LDA predicts that CsAgBr<sub>2</sub> in R-3m has a single-crystal elastic constant C33 of 52.15 GPa, a single-crystal elastic constant C44 of 20.89 GPa, a Poisson's ratio (Voigt–Reuss–Hill average) of 0.391, a longitudinal sound velocity v<sub>l</sub> (polycrystalline) of 3.022 km/s, a transverse sound velocity v<sub>t</sub> of the polycrystalline aggregate of 1.280 km/s and a Debye characteristic temperature from elastic data of 139.2 K.

GGA-PBEsol gives Ti2SnO6 in P-31m a single-crystal elastic constant C33 of 276.1 GPa, a single-crystal elastic constant C44 of 123.6 GPa, a Poisson's ratio (Voigt–Reuss–Hill average) of 0.275, a longitudinal sound velocity v<sub>l</sub> (polycrystalline) of 8.200 km/s, a transverse sound velocity v<sub>t</sub> of the polycrystalline aggregate of 4.568 km/s and a Debye characteristic temperature from elastic data of 686.7 K.

GGA-PBEsol predicts that Ga<sub>2</sub>B<sub>4</sub>As<sub>3</sub>Sb<sub>3</sub> in P3m1 has a single-crystal elastic constant C33 of 218.7 GPa, a single-crystal elastic constant C44 of 57.76 GPa, a Poisson's ratio (Voigt–Reuss–Hill average) of 0.210, a hardness (Vickers, empirical estimate) of 10.08 GPa, a longitudinal sound velocity v<sub>l</sub> (polycrystalline) of 5.632 km/s and a transverse sound velocity v<sub>t</sub> of the polycrystalline aggregate of 3.411 km/s.

rVV10 predicts that Zr2SSe2Te in P3m1 has a single-crystal elastic constant C33 of 43.41 GPa, a single-crystal elastic constant C44 of 10.60 GPa and a Poisson's ratio (Voigt–Reuss–Hill average) of 0.251.

HSE predicts that LaHgSi in P63/mmc has a single-crystal elastic constant C33 of 113.8 GPa, a single-crystal elastic constant C44 of 54.59 GPa, a Poisson's ratio (Voigt–Reuss–Hill average) of 0.223, a longitudinal sound velocity v<sub>l</sub> (polycrystalline) of 4.299 km/s, a transverse sound velocity v<sub>t</sub> of the polycrystalline aggregate of 2.568 km/s and a Debye characteristic temperature from elastic data of 290.5 K.

GGA-PBEsol predicts that RbAuSe2 in P4/mbm has a single-crystal elastic constant C33 of 90.54 GPa, a single-crystal elastic constant C44 of 9.95 GPa, a frequency of the highest optical mode at Γ in the computed cell of 227.3 1/cm, a Poisson's ratio (Voigt–Reuss–Hill average) of 0.285, a longitudinal sound velocity v<sub>l</sub> (polycrystalline) of 2.447 km/s and a transverse sound velocity v<sub>t</sub> of the polycrystalline aggregate of 1.341 km/s.

GGA-PBEsol gives LiAg4H5 in I4/m a single-crystal elastic constant C33 of 97.15 GPa, a single-crystal elastic constant C44 of 35.94 GPa, a Poisson's ratio (Voigt–Reuss–Hill average) of 0.371, a longitudinal sound velocity v<sub>l</sub> (polycrystalline) of 3.619 km/s, a transverse sound velocity v<sub>t</sub> of the polycrystalline aggregate of 1.637 km/s and a Debye characteristic temperature from elastic data of 252.5 K.

r²SCAN predicts that TlAlNAs in R3m has a single-crystal elastic constant C33 of 87.38 GPa, a single-crystal elastic constant C44 of 6.84 GPa, a Poisson's ratio (Voigt–Reuss–Hill average) of 0.374, a longitudinal sound velocity v<sub>l</sub> (polycrystalline) of 3.327 km/s, a transverse sound velocity v<sub>t</sub> of the polycrystalline aggregate of 1.493 km/s and a Debye characteristic temperature from elastic data of 187.9 K.